DFT results

DFT (r2SCAN) predicts that CaCu5-type SrPt₅ has a Re(ε) at 633 nm of -7.9 and an Im(ε) at 633 nm of 20. DFT (r2SCAN) gives orthorhombic ScHfGa₃ in Cmcm a Re(ε) at 633 nm of 4.5 and an Im(ε) at 633 nm of 17. DFT (r2SCAN) predicts that monoclinic V₄W₅Mo₄ in C2/m has a Re(ε) at 633 nm of -1.3 and an Im(ε) at 633 nm of 26. DFT (r2SCAN) gives orthorhombic CaLaInSn in Pmmm a Re(ε) at 633 nm of -3.3 and an Im(ε) at 633 nm of 18.